tetragonal Co8Nb [#139] (in the MnCo8 lattice) was studied in PBEsol+DMFT, where its largest long-lived d-shell local moment in the paramagnetic state equals 0.560 μB, its largest instantaneous d-shell magnetic moment equals 1.734 μB and its m*/m_band equals 1.905.
trigonal AlGaInN3 [#156] was studied in PBEsol (remark: doubtful), where its orientationally averaged effective hole mass (harmonic average) equals 0.381 m_e.
orthorhombic Ge4Nb3Ti3 [#38] was studied in BEEF-vdW, where its atomic volume equals 16.5 Å3/atom.
hexagonal BaO4Sn3 [#190] was studied in WC, where its orientationally averaged effective hole mass (harmonic average) equals 0.761 m_e.
trigonal Ba2O9PbScTi2 [#164] was studied in MACE-MPA-0 (machine-learned potential) (remark: without LO-TO splitting), where its top zone-centre optical mode equals 692 1/cm.
Within PBEsol0, stannite-type CdCu2Se4Sn is found to have a calculated direct band gap of 1.134 eV. When CdCu2Se4Sn (I-42m) is measured, the band gap is 0.96 eV (tetragonal).
Within HSE06+D3, monoclinic C6H4Br2O2Te [#7] (in the C6H4Br2O2Se lattice) is found to have a calculated direct band gap of 3.156 eV.
Within HSE06, Sc4In3N7 [I4/mmm] (at 6 GPa) is found to have a calculated E_gap of 1.48 eV.
Within PET-OMat-S (machine-learned potential), rhombohedral Cu3Sr [#166] is found to have a lowest optical phonon frequency at Γ (imaginary shown as negative) of 67.18 1/cm.
C10H6O6 [C2/c] (at 1.5 GPa) was studied in r²SCAN+D3(BJ) (remark: without LO-TO splitting), where its top zone-centre optical mode equals 3319 1/cm.
tetragonal NiRh8 [#139] was studied in PBEsol, where its near-Fermi-level density of states (DOS, window half-width ≈ 0.2 eV) equals 1.522 states/eV per atom.
Within HSE06, TaW4MoN6 [P-6m2] is found to have a near-Fermi-level density of states (DOS, window half-width ≈ 0.4 eV) of 0.384 states/eV per atom.
Within PBEsol, orthorhombic CGeSi2 [#26] (under biaxial strain of -1% in the (100) plane) is found to have a near-Fermi-level density of states (DOS, window half-width ≈ 0.2 eV) of 0.070 states/eV per atom, a strain energy per atom of 2.738 meV atom⁻¹ and a ⟨σ_∥⟩ (tension positive) of -2.997 GPa.
monoclinic Ga2O7Si2 [#12] (-3.6% strain along the [001] axis, no transverse cell relaxation) was studied in TASK, where its CBM effective mass equals 0.46 m_e.
orthorhombic La2Mg4NdPd4 [#71] was studied in MACE-MPA-0 (machine-learned potential), where its E_form equals -0.65 eV per atom.
Within r2SCAN, Cs2MgCdP2 [P-4m2] is found to have a CBM effective mass of 0.29 m_e.
Within HSE06, rhombohedral Ag2BiCl6Na [#146] (P = 6 GPa) is found to have a calculated direct band gap of 4.357 eV and an orientationally averaged effective hole mass (harmonic average) of 2.603 m_e.
tetragonal Ga2NiTa [#123] was studied in r2SCAN, where its calculated E_gap equals 0.00 eV.
monoclinic CrO12W3 [#8] was studied in PBEsol (remark: doubtful: the cells may differ in a second way, such as a distortion that only some of them made, so their differences needn't come from the stated change), where its CBM effective mass equals 0.61 m_e.
CoNiAl12 [P-1] was studied in r2SCAN (remark: doubtful), where its maximum distance from Al to its first-shell neighbors equals 2.983 Å.
monoclinic As3GaIn3P [#8] (under biaxial strain of +1% in the (001) plane) was studied in SevenNet-0 (machine-learned potential), where its strain energy per atom equals 1.302 meV atom⁻¹ and its ⟨σ_∥⟩ (tension positive) equals 0.754 GPa.
Within rVV10, triclinic CoPtSe4 [#1] is found to have a near-Fermi-level density of states (DOS, window half-width ≈ 0.4 eV) of 0.494 states/eV per atom and a relative energy vs. P2/m ordering of -0.107 meV atom⁻¹.
Within PBEsol, cubic CrRh3 [#221] (+2% (001) biaxial strain, out-of-plane dimension fixed) is found to have a calculated E_gap of 0.00 eV.
Within HSE06, trigonal HgMg2S3 [#156] is found to have a calculated E_gap of 2.09 eV.